* clean Cu(111) + 4.6 Cl/nm², recoil ejection of CuCl from the surface, kick along the outward normal to the group CuCl as a whole with ligands that it shared with its neighbours, which has 9 Cu-Cu and 2 Cl-Cu bonds to the surface and whose Cu lies 1.82 Å below the highest atom, 0.66 nm² cell at 0 K: r2SCAN molecular dynamics (remark: this method missed its lab check on differences between elements' cohesive energies; the threshold for a recoil of one of its atoms alone could be quite different) recoil ejection threshold 4.88 eV, recoil-threshold to frozen-atom-removal energy ratio 1.01
* Co_5 on TiN(111) whose next N layer is fully replaced by F, without surface reaction: r2SCAN+rVV10 (remark: this method missed its lab check; rests on an intact structure that is metastable against reacting with the surface; an idealized termination) energy of the heaped or upright form less the flat-lying form -0.48 eV
* SiI3CH3 adsorbed on Si-terminated PtSi(011) (axes b < a < c): rev-vdW-DF2 intramolecular C–H bond length of the adsorbed species 1.10 Å, intramolecular C–Si bond length of the adsorbed species 1.86 Å, length of the longest Si-I bond within the adsorbed species 2.48 Å
* zincblende SiGe, Mn in an interstitial position, ordered phase of the alloy, minimum-energy defect configuration at each q: r2SCAN meta-GGA (remark: not checked against measurements) (2+/1+) CTL above the VBM 0.05 eV, ∂(ε(+2/+1) − E_VBM)/∂P -24 meV/GPa, pressure coefficient of the energy separation from the (+2/+1) level up to the CBM 6 meV/GPa
* Ir_W substitutional defect in amorphous WN, arithmetic mean over sites: r2SCAN meta-GGA (remark: a learned potential made the glass) Bader partial charge of iridium 0.28 e, Bader volume of Ir 16.1 Å^3, local magnetic moment of Ir 0.0 Bohr magnetons, distance between Ir and the closest atom 2.01 Å
* bare Mo(110) versus amorphous Si3N4 with 4.3 F and 4.3 NH per nm², initial uptake of MoCl5 after the inhibitor (dimethylamino)trimethylsilane (100 Pa; a layer with a one-molecule gap in each cell wherever it stays), gas-phase precursor at a pressure of 10 Pa: transition-state theory on r2SCAN+rVV10 (no better than guessing on published processes) (remark: this method missed its lab check on sticking probabilities; first steps on ideal surfaces, not a film's selectivity; one patch of a glass that a learned potential made; the limits are for a further step that takes 1 s or no time; the slab has a lower form; this approach missed its lab check on selectivity; uptake on Mo(110) may be too high) lower limit of log10 of the uptake rate on Mo(110) over that on fluorinated Si3N4 (250 °C) 0.5, lower limit of log10 of the uptake rate on Mo(110) over that on fluorinated Si3N4 (400 °C) 1.3, lower limit of log10 of the uptake rate on Mo(110) over that on fluorinated Si3N4 (550 °C) 1.8, upper limit of log10 of the uptake rate on Mo(110) over that on fluorinated Si3N4 (250 °C) 3.7, upper limit of log10 of the uptake rate on Mo(110) over that on fluorinated Si3N4 (400 °C) 3.8, upper limit of log10 of the uptake rate on Mo(110) over that on fluorinated Si3N4 (550 °C) 3.9
* bare non-crystalline InGaZnO4, surface Zn atom (bonded to 3 O, and to N of the adsorbate; 1.2 Å below the adsorbate-free surface's top heavy atom) beside reacted Ti(NMe2)4 (split into C6H18N3Ti (on O and Zn) and C2H6N (on Ga)), adsorbate coverage of 0.86 per nm²: PBEsol ΔSCF on r2SCAN+rVV10 geometries (remark: its lab check passed, but had no case like this; one small patch, and a learned potential made the glass; its calibration, in a metal, may not carry over; other products may be lower) Zn 2p3/2 BE (vs. E_vac of the adsorbate-free surface, one-point calibration to experiment) 1027.33 eV
* α-cristobalite SiO2(101) slab with single (Q3) silanols at a coverage of 4.9 nm⁻², N atom (in C11H24N3Zr; bonded to 2 C and Zr; accepting an H bond from O; one of 2 alike) of reacted ZrCp(NMe2)3 (turned into C11H24N3Zr (with H from the slab, on O)), adsorbate coverage of 0.61 per nm²: r2SCAN ΔSCF on r2SCAN+rVV10 geometries (remark: not checked against measurements; other products may be lower) XPS chemical shift of N 1s relative to nitrogen bonded to 2 C and Zr in gaseous cyclopentadienyl tris(dimethylamino)zirconium 0.18 eV, initial-state part of the N 1s shift (relative to N bonded to 2 C and Zr in gaseous ZrCp(NMe2)3) 0.73 eV, final-state (screening) part of the N 1s shift (relative to N bonded to 2 C and Zr in gaseous ZrCp(NMe2)3) -0.55 eV
* boron nitride (BN) (F-43m), C at the N position, lowest-energy configuration for each charge state: DD-r2SCAN (remark: not checked against measurements) minimum principal component of the elastic dipole tensor for q = 0 (positive = expansive) 3.6 eV, second-largest principal component of the elastic dipole tensor for charge state 0 (positive if the defect expands the lattice) 6.9 eV, P_1 in the 0 charge state (elastic dipole principal values ordered P_1 ≥ P_2 ≥ P_3, positive for dilatation of the crystal) 6.9 eV
* Cu(CO)⁺ + CO + 2e⁻ channel in electron ionization of gas-phase Cu(CO)2: B2GP-PLYP-D3(BJ)//ωB97X-D3(BJ) (remark: not checked against measurements) minimum energy thermochemically required for the reaction at 0 K 7.80 eV
* the reaction Mo(N(CH3)2)3(NH3)* → Mo(N(CH3)2)3* + NH3* on Mo/N-terminated β-Mo2N(001): RPBE//rev-vdW-DF2 E_a from the adsorbed reactant 0.27 eV
* a-Si2N2O with NH2, OH and NH surface densities of 1.7, 3.4 and 3.4 nm⁻², HfCl4 adsorbed on a full inhibitor layer of (dimethylamino)trimethylsilane (bound by SiMe3(NMe2) + H* → SiC3H9* + C2H7N; 2.5 per nm²), less one molecule per cell,, 1.18 nm² surface unit cell: transition-state theory on rev-vdW-DF2//r2SCAN+rVV10 (remark: not checked against measurements; one patch of a glass that a learned potential made; the slab has a lower form; with estimated vibrations) Arrhenius parameter E_a of molecular desorption at 250 °C 0.78 eV, log10 of the first-order rate constant for molecular desorption in s⁻¹ at 150 °C 9.1, log10 of the first-order rate constant for molecular desorption in s⁻¹ at 250 °C 10.9, log10 of the first-order rate constant for molecular desorption in s⁻¹ at 350 °C 12.1
* octafluorocyclobutane adsorbed on bare C54-TiSi2(001), coverage 0.64 per nm², reacted: split into F (on Ti), C4F5 (on Ti) and 2 × F (on Si and Ti), 3 C-F bonds opened: rev-vdW-DF2 (remark: not checked against measurements; the thin slab distorts; the surface is metastable, as it has a lower form; other products may be lower) reaction energy for chemisorption from the gas, with reaction at the surface (negative = exothermic) -6.28 eV
* amorphous InGaO_x (In/Ga = 1/1), In atom (bonded to 6 O at 2.03 to 2.41 Å), non-defective cell, melt-quench realization 1: LAK on r2SCAN geometries (remark: such values missed their lab check, which had only other elements; a learned potential made the glass) nuclear quadrupole interaction constant C_Q(¹¹⁵In) -296 MHz
* Al2O3 on GaN(0001), interstitial H (charge +1; 3.5 Å into the amorphous Al2O3 from the interface at the N face (000-1) of GaN; nearest its centre are H at 0.0 Å, O at 1.0 Å and O at 1.9 Å) in a stack: PBEsol on HSE06 geometries (remark: atoms' shifts narrowly missed their lab check; one small model of the interface; the glass has partly ordered; includes a wider rearrangement of the stack) initial-state contribution to the defect-induced Al 2p binding-energy shift ΔE_B of an individual atom 2.6 Å from the defect center (algebraically lower of 2 distinct shifts at that distance) 0.25 eV, defect-induced initial-state Al 2p binding-energy shift for one atom 2.6 Å from the defect center (higher-valued of 2 site types at that distance) 0.54 eV, defect-induced O 1s BE shift in the initial-state approximation (one atom, 2.8 Å from the defect center) 0.45 eV, defect-induced Al 2p BE shift in the initial-state approximation (one atom, 3.0 Å from the defect center) 0.29 eV, defect-induced Al 2p BE shift in the initial-state approximation (one atom, 3.1 Å from the defect center) 0.51 eV, initial-state contribution to the defect-induced Al 2p binding-energy shift ΔE_B of an individual atom 3.2 Å from the defect center (algebraically lower of 2 distinct shifts at that distance) 0.46 eV
* gas-phase reaction P(vinyl)3 → PH(vinyl)2 + C2H2: ωB97M-V//PBE0-D3(BJ) in PySCF (remark: not checked against measurements) one-step enthalpy of the transition state relative to the reactants at 298 K 292.6 kJ/mol
* third transition state for cleavage of the In–As bond in the InAs cluster model In(OH)2(H2O)-AsH2 by HF2⁻ in aqueous solution, 3 further explicit waters, etchant at 1 mol/L, a path on which the metal first binds the new group; at this point: In-F forms: ωB97M-V/SMD//B3LYP-D4 In–As(leaving group) Wiberg bond index 0.56, q_IAO(central In) 1.45 e, leaving As atom charge (IAO) 0.32 e, In-F WBO (bond being formed) 0.06
* silicon (Si), Si vacancy paired with substitutional Ge, charge -1, spin 3/2, about C3v symmetry, nucleus: Si with 4 Si at 2.36 to 2.37 Å, 3.94 Å from the atom with the most spin, mean of 3 alike: DD-PBE0 on HSE06 geometries (remark: the ground state is unsure; the isotropic part lacks core polarization) A_iso(²⁹Si) -8.26 MHz, ²⁹Si dipolar hyperfine coupling T (A∥ = a_iso + 2T) -1.42 MHz
* AlN (F-43m), Y on Al's site at the intrinsic stacking fault on (111), charge 0: r2SCAN (VASP) defect relaxation volume away from the fault, in the bulk-like region 13.0 Å^3
* clean (0001) surface of ruthenium, 3-hexyne adsorbed, cell footprint 1.01 nm², gas pressure set to 10 Pa: transition-state theory on r2SCAN+rVV10 log10(equilibrium coverage) of the molecularly adsorbed species at 250 °C, as a fraction of sites and with reactions neglected 0.0
* O vacancy with added Cl near the amorphous Al2O3/amorphous In3GaZn2O8 interface, depth in a-Al2O3 = 0.4 Å, relative to interface 1: HISS (remark: one site in one model; a lower structure may be missing; not checked against measurements) binding energy of Cl relative to a free Cl atom (positive if bound), Fermi level at the VBM of amorphous In3GaZn2O8 -0.52 eV, binding energy with respect to atomic Cl (positive = exothermic binding) at E_F = E_V + E_g/2 of amorphous In3GaZn2O8 1.07 eV, binding energy of Cl relative to a free Cl atom (positive if bound), Fermi level at the CBM of amorphous In3GaZn2O8 2.67 eV
* amorphous GaZnO_x (Ga/Zn = 1/1), Ga atom (bonded to 4 O; 2.43 Å from the defect) at interstitial H (charge +1; as a hydroxyl; nearest metals Ga at 2.4 Å, Ga at 2.6 Å, Zn at 2.6 Å, Zn at 2.6 Å and Zn at 2.6 Å): r2SCAN meta-GGA (remark: such values missed their lab check; a learned potential made the glass; includes a lasting rearrangement of the glass) ⁷¹Ga quadrupole coupling constant (C_Q) -14.6 MHz, EFG asymmetry parameter η 0.83
* zinc telluride (ZnTe) (F-43m), Br substituting for Te at the (111) coherent twin boundary, ortho-twin, in the +1 charge state: r2SCAN meta-GGA (remark: not checked against measurements) dopant segregation energy at the site closest to the fault plane, taken from the side of the polar fault with the lower dopant energy, negative values meaning segregation is favored -0.011 eV
* indium (In) (I4/mmm), brittle cleavage parallel to the (101) crystallographic plane, body-centred tetragonal structure, cut between atomic planes 2.72 Å apart: r2SCAN meta-GGA (remark: in r2SCAN the structure is unstable, or nearly so, even before it's strained) areal density of broken bonds 31.1 per nm², longitudinal stiffness coefficient C_nnnn along the plane normal n 53 GPa
* LaScO3 perovskite, coherently strained (111) film, biaxial ε_∥ = -2%, P21/c symmetry, referred to pseudocubic axes with c ≥ b ≥ a: DFT-LDA (remark: not checked against measurements) unit cell parameter a 3.939 Å, b-axis length 3.981 Å, unit-cell dimension c 3.981 Å, unit-cell volume per formula unit (V/Z) 62.36 Å^3, mean interoctahedral B–X–B bond angle 148.6 °, maximum deviation of the cell angles from 90° 1.9 °
* InGaZnO4 (R3m) with W on 11.1% of the In sites (1.4×10²¹ cm⁻³), crystal with Ga and Zn in separate layers, periodic array of neutral dopants, at the undoped r2SCAN lattice, site symmetry m: r2SCAN meta-GGA (remark: not checked against measurements) total magnetic moment per dopant 2.5 Bohr magnetons, ⟨Δa/a⟩ expected on full cell relaxation 0.022 %, lattice strain Δc/c₀ at zero stress -0.114 %, lattice strain perpendicular to the c axis upon cell relaxation 0.091 %, linear lattice strain per unit dopant concentration 0.16 Å^3, theoretical shift in band-gap energy when only the dopants' lattice strain is included 0.001 eV
* surface reaction Ir(C2H5)Cl2(ads) + H(ads) → IrCl2(ads) + C2H6(ads) on Ir(111): harmonic transition-state theory on RPBE//rev-vdW-DF2 log10 of the forward rate constant in site⁻¹ s⁻¹ at 200 °C and unit coverages 6.9, log10 of the forward rate constant in site⁻¹ s⁻¹ at 300 °C and unit coverages 7.9, log10 of the forward rate constant in site⁻¹ s⁻¹ at 400 °C and unit coverages 8.7
* baddeleyite-type hafnium oxide, Rh at the Hf position, overall spin moment 2 μB when the defect charge is +1, 1 μB when it is 0: r2SCAN meta-GGA (remark: the spin is unsure; the host also self-traps holes; such energies were too low in their lab check) vertical optical ionization energy, hole to the valence band, initial charge state +1 1.20 eV
* gas-phase dissociation SnF4(PMe3)⁻ → SnF4⁻ + PMe3: ωB97M-V//ωB97X-D3(BJ) (remark: not checked against measurements) ΔE_diss(0 K) 0.23 eV
* P42/nmc-phase Hf0.5Zr0.5O2 whose cation sites are 6.25% Er and whose O sites are 1.56% vacant, the vacancies compensating the dopant, in-plane lattice fixed to the polar phase's (001) plane at -2% biaxial strain, most stable orientation of this phase, one Hf15Zr15Er2O63 special quasirandom structure: r2SCAN+rVV10 effective coordination number of O 3.5, average first-shell bond length of O 2.149 Å
* Al at the coincidence interface of Ru(0001) with Al-terminated α-Al2O3(0001), most stable interstitial configuration, interfacial area of 0.76 nm² per solute, 3:1 surface-cell matching, rotated 30°, strains of -1.6% and -1.6% applied to Al2O3: r2SCAN meta-GGA (remark: not checked against measurements; an idealized interface, with no sites tried inside the Al2O3; the cell's two interfaces act on each other across the thin layer) E_seg vs. substitutional solute in bulk Ru (E_seg < 0: segregation favored) 0.59 eV
* single Mg adatom on the Ni(111) surface: transition-state theory on RPBE (remark: the same calculation in r2SCAN+rVV10 missed its lab check on barriers; only a scale, as the barrier is under 3 kT) adatom hop rate per path along the easy diffusion direction at 25 °C 5.6e+11 s⁻¹, adatom hop rate per path along the easy diffusion direction at 100 °C 7.2e+11 s⁻¹, adatom hop rate per path along the easy diffusion direction at 250 °C 9.7e+11 s⁻¹, adatom hop rate per path along the easy diffusion direction at 400 °C 1.1e+12 s⁻¹